Within r2SCAN, W substituting for Hf in HfO2 [P42/nmc] (1 in 16) is found to have a net spin magnetization integrated over the cell of 2 Bohr magnetons.
Within PBEsol, an antimony substitutional on selenium ($\mathrm{Sb_{Se}}$) (site 2 of 2) in LaCu$_2$BiO$_2$Se$_2$ [No. 99] (site fraction 1/8) (remark: doubtful) is found to have a net spin magnetization integrated over the cell of 0.284 Bohr magnetons and a largest single-site spin moment (m$_{max}$) of 0.033 Bohr magnetons.
Within PBEsol, a phosphorus substitutional on copper ($\mathrm{P_{Cu}}$) in 2H-YCuO$_2$ [No. 194] (site fraction 1/8) is found to have a net spin magnetization integrated over the cell of 2 Bohr magnetons and a largest single-site spin moment (m$_{max}$) of 0.452 Bohr magnetons.
A palladium substitutional on iron ($\mathrm{Pd_{Fe}}$) in LiLa$_2$FeO$_6$ [No. 148] (site fraction 1/4) was studied in PBEsol+SOC (remark: not the ground state; doubtful: the moment doesn't fit the electron count, so bands are partly filled on this k-mesh), where its net spin magnetization integrated over the cell equals 9.79 Bohr magnetons, its largest single-site spin moment (m$_{max}$) equals 2.276 Bohr magnetons and its highest atom-resolved orbital moment m$_L$ in absolute value equals 0.012 Bohr magnetons.
Bi substituting for Ge in thortveitite-type In2Ge2O7 [C2/m] (1 in 6) was studied in r2SCAN+D3(BJ)-ATM, where its net spin magnetization integrated over the cell equals 1 Bohr magnetons and its largest single-site spin moment (m$_{max}$) equals 0.255 Bohr magnetons.
Within vdW-DF-cx, a potassium substitutional on strontium ($\mathrm{K_{Sr}}$) in brownmillerite Sr$_2$In$_2$O$_5$ [No. 46] (with 12.5% potassium) (remark: doubtful: the moment doesn't fit the electron count, so bands are partly filled on this k-mesh) is found to have a net spin magnetization integrated over the cell of 0.665 Bohr magnetons and a largest single-site spin moment (m$_{max}$) of 0.094 Bohr magnetons.
P substituting for O in KTaO3 [Pm-3m] (1 in 24) was studied in mBEEF, where its net spin magnetization integrated over the cell equals 1 Bohr magnetons and its largest single-site spin moment (m$_{max}$) equals 0.369 Bohr magnetons.
Within r2SCAN, a neutral actinium-site vacancy ($\mathrm{V_{Ac}}$) in AcScO$_3$ [No. 167] (supercell of 40 atoms) is found to have a net spin magnetization integrated over the cell of 3 Bohr magnetons and a largest single-site spin moment (m$_{max}$) of 0.227 Bohr magnetons.